First-principles data

At the harmonic transition-state theory on rev-vdW-DF2 level, the surface reaction MoO2Br2* + Si* → MoO2Br* + SiBr* on the Si-terminated Mo5Si3(110) surface (remark: this method missed its lab check on barriers) shows a log10 of the forward rate coefficient in s⁻¹ per surface site at 200 °C, for unit coverages of the reactants of 2.9, a log10 of the forward rate coefficient in s⁻¹ per surface site at 300 °C, for unit coverages of the reactants of 4.7, a log10 of the forward rate coefficient in s⁻¹ per surface site at 400 °C, for unit coverages of the reactants of 6.0 and a log10 of the reverse rate coefficient in s⁻¹ per surface site at 300 °C, for unit coverages of the reacting species of -0.4.
At the HSE06//r²SCAN+rVV10 level, an isolated chlorine adatom supported on monolayer hexagonal BN (remark: the same calculation in r2SCAN+rVV10 missed its lab check on barriers) shows an adatom migration barrier for hopping in the most favorable direction of 0.266 eV.
At the HSE06 level, antimony at the magnesium position (SbMg) in ordered Mg0.125Zn0.875Se (space group F-43m) (an ordered alloy) (remark: a charge may not be stable; the host's gap may be too narrow) shows a (3+/2+) level relative to the valence band maximum of 0.05 eV and a (3+/2+) level's depth below the conduction band minimum of 2.44 eV.
At the LAK on r²SCAN geometries level, a Zn atom (bonded to 6 O; 3.43 Å from the defect) at an O vacancy holding two H (charge +2; as one H on metal and a hydroxyl; the missing O was bonded to 2 Ga and 2 Zn; nearest metals Ga at 1.7 Å, Ga at 2.3 Å, Zn at 2.4 Å, Zn at 2.5 Å and Ga at 3.5 Å) in amorphous gallium zinc oxide with an atomic Ga:Zn ratio of 2:1 (remark: such values missed their lab check; a learned potential made the glass) shows an electric quadrupole interaction constant C_Q(⁶⁷Zn) of 19.1 MHz.
At the HSE06 on r²SCAN geometries level, orthorhombic Pmc2₁ MgZnO2 with Sb at 2.6×10²¹ cm⁻³ on 12.5% of Zn sites (ordered alloy, periodic array of neutral dopants, at the undoped r2SCAN lattice, site symmetry m, no spin-orbit coupling) (remark: not checked against measurements) shows a computed host bandgap before doping of 3.845 eV.
According to r²SCAN on HSE06 geometries, boron at the silicon position neighboring interstitial fluorine (B_Si–F_i) in zinc-blende Si0.5Ge0.5 (an ordered alloy, charge -1, spin 1/2, about C3v symmetry, nucleus: Si with 4 Ge at 2.36 to 2.40 Å, 2.36 Å from the atom with the most spin, mean of 3 alike) (remark: this charge is never the stable one; probably depends on the cell's size; the isotropic part lacks core polarization) has a ²⁹Si isotropic hyperfine coupling constant of -73.0 MHz and a ²⁹Si anisotropic HFCC A_aniso (A∥ = A_iso + 2A_aniso) of -2.40 MHz.
According to DD-PBE0 on HSE06 geometries, hafnium at the gallium position (HfGa) in gallium phosphide (GaP) (charge -1, spin 1, about C3v symmetry, nucleus: Ga with 4 P at 2.34 to 2.37 Å, 3.89 Å from the atom with the most spin, mean of 6 alike) (remark: the isotropic part lacks core polarization) has an isotropic hf interaction constant a of ⁶⁹Ga of 158 MHz and an axial hyperfine coupling constant b of ⁶⁹Ga (with A∥ = a + 2b) of 2.05 MHz.
At the HSE06 level, niobium at the hafnium position neighboring tin at the hafnium position (NbHf–SnHf) in monoclinic hafnium oxide (space group P21/c) (charge -2, spin 1/2, about C1 symmetry, nucleus: Hf with 7 O at 2.05 to 2.23 Å, 3.39 Å from the atom with the most spin) shows a site spin magnetisation (Voronoi-cell integration) of 0.005 electrons and a d-projected spin magnetization within the atom's PAW sphere of 0.005 electrons.
At the PW6B95-D3(BJ)//ωB97X-D3(BJ) level, the gas-phase reaction of CuI with H2O giving the oxidative-addition product CuH(OH)I (remark: the same calculation in ωB97M-V missed its lab check on transition metals' reaction enthalpies; a species has a lower, rearranged form; a species is a high-lying triplet, not what would really form) shows a ΔrH(298 K) of 235.7 kJ/mol.
According to HISS, substitutional gallium (Ga_Hf) near the interface in an amorphous HfO2-on-In3GaZn2O8 stack, both layers amorphous (5.8 Å into the amorphous HfO2 from interface 2, at a site bonded to 6 O) (remark: one site in one model; involves a charge at which the stack's own anions bond to each other; the same calculation in HSE06 missed its lab check) has a thermodynamic charge-state transition energy (+1/-1) measured from the valence band top of amorphous In3GaZn2O8 of 1.82 eV.
According to ωB97M-V//ωB97X-D3(BJ), gaseous Si(OMe)2(dmae) (name: (2-dimethylaminoethoxo)dimethoxosilicon) (remark: not checked against measurements) has an EA_ad (rearranged anion structure) of 1.39 eV.
At the optB88-vdW//rev-vdW-DF2 level, the elementary step Ti(CH3)Cl3* + SiI3* → Ti(CH3)Cl2* + SiClI3* on Si/Ti-terminated Ti5Si3(0001) (remark: the same calculation in rev-vdW-DF2 missed its lab check; the program warned about an electronic state; only an estimate, as no saddle converged) shows an energy barrier measured from the isolated adsorbed reactants of 1.63 eV.
According to rev-vdW-DF2, the Al–Cl scission step Al(N(CH3)2)3Cl* → Al(N(CH3)2)3* + Cl* on the Al-terminated D023 ZrAl3(110) slab (remark: this method missed its lab check) has a reaction barrier measured from the adsorbed reactant of 0.72 eV.
At the r²SCAN ΔSCF on r²SCAN+rVV10 geometries level, a C atom (bonded to H, 2 C and Ru, and to Ti of the surface) of intact adsorbed RuCp2 on bare TiSi2 (001) substrate (C54 phase) (coverage 0.64 per nm²) (remark: not checked against measurements; the thin slab distorts; the surface is metastable, as it has a lower form; partly dissociated, with a bond stretched by over 18%; a bond of the surface opens) shows a C 1s core-level shift relative to C bonded to H, 2 C and Ru in gas-phase RuCp2 (adsorbate-free surface's work function added) of -1.93 eV, an initial-state part of the C 1s shift (relative to C bonded to H, 2 C and Ru in gaseous RuCp2, after adding the adsorbate-free surface's work function) of 0.49 eV and a final-state (screening) part of the C 1s shift (relative to C bonded to H, 2 C and Ru in gaseous RuCp2, after adding the adsorbate-free surface's work function) of -2.42 eV.
According to PBEsol ΔSCF on r²SCAN+rVV10 geometries, a surface Zr atom (bonded to 6 O, and to N of the adsorbate; 1.1 Å below the adsorbate-free surface's top heavy atom) beside intact adsorbed HNMe2 on clean (-111)-oriented monoclinic ZrO2 surface (coverage 0.75 per nm²) (remark: its lab check passed, but had no case like this; less sure for a transition metal in a compound) has a XPS chemical shift of Zr 3d5/2 from the substrate component of 0.08 eV.
According to r²SCAN+rVV10, the reaction La-O + HBr → La-Br + H-O of one molecule with one La-O bond in La2Si2O7 (amorphous) (at one 2.46 Å bond picked as typical, with the attacked La bonded to 6 O, and the leaving O to 1 Si and 2 La at angles of 120° and 132° to the bond, in the product) (remark: a learned potential made the glass; other bonds change too; the molecule falls apart with no barrier) has a Bader atomic charge Q of the attacked lanthanum centre of 2.20 e, an atoms-in-molecules (AIM) net charge of the leaving oxygen of -1.49 e, an atoms-in-molecules (AIM) net charge of the molecule's bromine of -0.67 e and a Bader effective charge of the H atom that undergoes transfer of 0.65 e.
According to RPBE//rev-vdW-DF2, Cl migration from CuCl* onto adsorbed Al(N(CH3)2)3, leaving Al(N(CH3)2)3Cl* and Cu*, at the Al/Cu-terminated η2-CuAl(001) surface with axes b < c < a (remark: this method puts whole depositions too far uphill) has a reaction energy with each species adsorbed separately of 0.40 eV.
At the r²SCAN on HSE06 geometries level, germanium at the aluminum position neighboring titanium at the aluminum position (GeAl–TiAl) in aluminum nitride (AlN) (charge -1, spin 1/2, about Cs symmetry, nucleus: Al with 4 N at 1.86 to 1.90 Å, 3.32 Å from the atom with the most spin, mean of 2 alike) (remark: the isotropic part lacks core polarization) shows an isotropic component of the aluminum-27 hyperfine interaction of 19.1 MHz and an axial part b of the aluminum-27 hyperfine interaction (A∥ = A_iso + 2b) of 1.32 MHz.
At the optB86b-vdW on r²SCAN geometries level, interstitial palladium (Pd_i) in niobium disilicide (NbSi2) (space group P6222) (remark: not checked against measurements) shows a Pd defect formation energy (reference: elemental bulk Pd) of 2.55 eV.
According to HSE06, Zn on In's site next to Zn on In's site in bixbyite In2O3 (space group Ia-3) (charge -1, spin 1/2, on the In site with 6 O at a mean 2.18 Å and the In site with 6 O at a mean 2.19 Å, about C1 symmetry, nucleus: In with 6 O at 2.13 to 2.25 Å, 2.25 Å from the atom with the most spin) (remark: this charge is never the stable one) has a ¹¹⁵In nuclear quadrupole coupling constant of 165 MHz, a nuclear quadrupole coupling asymmetry η of 0.63, a site spin magnetisation (Voronoi-cell integration) of -0.005 electrons, an atomic s spin population ρs (PAW sphere) of -0.004 electrons, a p-orbital spin population in the atom's PAW sphere of -0.004 electrons and a d-projected spin magnetization within the atom's PAW sphere of 0.001 electrons.
At the r²SCAN+rVV10 level, hafnium disulfide (HfS2) (space group P-3m1) (1T polytype, in tension along [2-1-10], other stresses relaxed) shows a gap between the layers (at 12.5% tensile strain) of 2.974 Å.
According to PBEsol, the band of the bend of OH bonded to Si (mixed with the Si-O stretch of OH bonded to Si; motion of the slab's own bonds; the 3rd highest in wavenumber of 3 such; one mode per cell) at the reacting site after the step Ta-O-H* + HfCl4 → Ta-O-HfCl3* + HCl (earlier: TaCl5 binds at O-H and loses Cl as HCl, then H2O replaces the grafted group's Cl with OH, releasing HCl (four times)) on α-cristobalite SiO2(101) with 4.9 single silanols per nm² (1.6 nm² cell) (remark: such values missed their lab check in r2SCAN+rVV10; the product may have lower forms) has a band position (harmonic approximation) of 862 cm⁻¹.
According to DD-PBE0 on HSE06 geometries, tantalum at the tin position neighboring zinc at the tin position (TaSn–ZnSn) in rutile tin dioxide (charge 0, spin 1/2, about Cs symmetry, nucleus: Sn with 6 O at 2.03 to 2.09 Å, 4.82 Å from the atom with the most spin, mean of 2 alike) has a site spin magnetisation (Voronoi-cell integration) of 0.000 electrons.
According to RPBE on r²SCAN geometries, tungsten at the hafnium position (WHf) in hafnium diboride (HfB2) (space group P6/mmm) (remark: not checked against measurements; may not be converged with the cell's size) has a dissolution energy of W with elemental bulk W and Hf as reference states of 2.69 eV.
According to LAK on r²SCAN geometries, an O atom (bonded to 3 In and 1 Zn; 2.63 Å from the defect) at an O vacancy holding two H (charge +2; as one H on metal and a hydroxyl; the missing O was bonded to 4 Zn; nearest metals Zn at 1.9 Å, Zn at 1.9 Å, Zn at 2.0 Å, Zn at 2.0 Å and Ga at 3.6 Å) in amorphous indium gallium zinc oxide with an atomic ratio of In:Ga:Zn = 5:1:6 (remark: such values missed their lab check; a learned potential made the glass) has a ¹⁷O quadrupolar coupling constant C_Q of 3.87 MHz.
According to rev-vdW-DF2, Ni(CH2CHCH2)(CH2CHCH)(ads) → Ni(CH2CHCH2)(ads) + CH2CHCH(ads) on NiSi(010) (Ni–Si termination, axis order b < a < c) has a Ni-C separation at the saddle point for the dissociating bond of 2.31 angstrom, an absolute value of the transition-state imaginary frequency, frozen slab of 68 cm⁻¹, a Bader charge on the adsorbate in the transition state (net) of -1.41 e and a zero-point energy contribution to the forward activation barrier of -0.02 eV.
At the rev-vdW-DF2 level, an antiparallel bilayer of GaSe-type AlSe on SnS2 in AbC BaaB stacking (sites lettered from the bottom, anions in capitals, strained to a common lattice) (remark: not checked against measurements) shows an electrostatic potential of the top vacuum region relative to the bottom one of 99.2 mV, a rigid-layer shear (C) mode frequency of 16.3 cm⁻¹ and an interlayer breathing mode frequency in the rigid-layer approximation of 31.0 cm⁻¹.
According to r²SCAN, a regular As-As bond with added 2 F near the interface of Al2O3 on As-terminated In0.5Ga0.5As(001) (1.2 Å into the In0.5Ga0.5As from interface 1, the upper As-terminated (001) face of In0.5Ga0.5As against Al2O3) (remark: one site in one model; the passivant doesn't stay bonded at the defect; the defect moves or rebonds away from this site; includes a wider rearrangement of the stack; not checked against measurements) has a defect passivation energy with a reservoir of F2 molecules and a mid-gap Fermi level in In0.5Ga0.5As (negative for an exothermic reaction) of -8.30 eV and a passivation reaction energy (negative if exothermic) from 2 HF, releasing H2 (Fermi level at mid-gap of In0.5Ga0.5As) of -2.66 eV.
At the rev-vdW-DF2 level, CH4 on the mixed aluminum/ruthenium-terminated RuAl (110) surface (remark: this method missed its lab check) shows an energy of adsorption (negative = exothermic) of -0.20 eV.
According to optB88-vdW//rev-vdW-DF2, CH2NH(a) → CH2N(a) + H(a) on the Al-terminated (100) face of NiAl (remark: not checked against measurements) has a reaction energy with each species adsorbed separately of 0.28 eV.
At the transition-state theory on HSE06-D3(BJ)//r²SCAN+rVV10 level, the reaction O-AlMeCl* + N2O → O-AlCl(OMe)* + N2 (oxidant's insertion; following O-H* + AlMe2Cl → O-AlMeCl* + CH4; the grafted Al is bonded to one O and two OH of the surface) on hydroxylated α-Al2O3(0001) surface with 15.3 nm⁻² of bridging OH (1.37 nm² cell) (remark: not checked against measurements) shows a log10 of the reaction rate per free site (s⁻¹) from the gas phase at 1 Torr and 100 °C of -20.1, a log10 of the reaction rate per free site (s⁻¹) from the gas phase at 1 Torr and 200 °C of -15.4, a log10 of the reaction rate per free site (s⁻¹) from the gas phase at 1 Torr and 300 °C of -12.3, a log10 of the reaction rate per free site (s⁻¹) from the gas phase at 1 Torr and 400 °C of -10.2, a log10 of the rate constant (s⁻¹) for reaction from the adsorbed state at 100 °C of -14.8 and a log10 of the rate constant (s⁻¹) for reaction from the adsorbed state at 200 °C of -9.2.
According to r²SCAN, an extra Ar atom in amorphous Ti37Al27C36 (in one cell, at the highest saddle of the easiest endless path, with nearby atoms Al 2.55, Al 2.60, Al 2.65, Al 2.85, Al 3.07, Al 3.11, Al 3.22, Ti 3.45, Ti 3.56 Å away) (remark: a learned potential made the glass) has an atoms-in-molecules (AIM) net charge on the Ar atom of -0.30 e, an estimated argon partial volume v_Ar of 34.8 Å^3 and a maximum atomic displacement in the host (occurring for Al) of 2.10 angstrom.